Computed values

crystal; symmetry; case; functional; remark; result
rhombohedral Nb₅Ta₂; R3̄m; -; PET-OMAD-S (machine-learned potential); -; ΔEf 0.0 eV/atom
rhombohedral Ta₂Si₃Ge₅; R3m; -; hybrid DFT (HSE06); -; electronic density of states near the Fermi level (within about 0.2 eV) 0.400 states/eV per atom
monoclinic Mg₆SeSTe₄; C2/m; -; DFT (PBEsol); without LO-TO splitting; maximum zone-center phonon frequency (no LO-TO splitting) 299 cm-1
tetragonal AlGe₂Sb; I4̄2d; +1.6% biaxial strain parallel to (001); DFT (PBEsol); -; minimum optical phonon frequency ω_min at the Γ point (imaginary modes negative) 58.48 cm-1